DFT results

According to r2SCAN on r2SCAN+rVV10 geometries, a surface Zn atom (bonded to 3 O, and to N of the adsorbate; 1.2 Å below the adsorbate-free surface's top heavy atom; one of 2 alike) beside the adsorbed product of the step OH* + NH3 → NH2* + H2O on hydroxylated wurtzite ZnO(0001), with 5.6 bridging OH per nm² (coverage 0.92 per nm²) (remark: the slab has an unscreened polarization field; the product may have lower forms) has a Bader charge of Zn (ground state) of 1.23 e and a Bader charge of Zn (with the core hole, counting its charge) of 1.81 e.
At the r2SCAN level, an Zn atom inserted into amorphous Zr₂Al₂O₇ (in the 0 charge state, mean over the most stable site of each cell) (remark: a learned potential made the glass; charge or spin leaves the guest in some cells) shows a Bader charge of Zn of 0.83 e and a net spin moment of 0.0 μB.
According to r2SCAN, an Zn atom inserted into amorphous SrTiO₃ (+2 charge state, average over supercells) (remark: a learned potential made the glass) has a Bader charge of Zn (at the transition state of migration) of 1.28 e, a net spin moment (at the transition state of migration) of 0.0 μB, a distance from Zn to its nearest atom (at the transition state of migration) of 1.88 Å and a strain energy of the glass (at the transition state of migration) of 4.00 eV.
According to r2SCAN, interstitial Zn in zirconium disilicide [#63] has a Bader charge of Zn of -0.40 e, a magnetic moment of Zn of 0 μB, a relaxation volume of 15.4 Å³, a shortest Zn-Si distance of 2.31 Å and a shortest Zn-Zr distance of 2.90 Å.